Simulation summary

* (100) InAg5Au4 surface (C2/m), 21.7 Å thick layer: r²SCAN+D3(BJ)-ATM surface energy per unit area 1.29 J m⁻²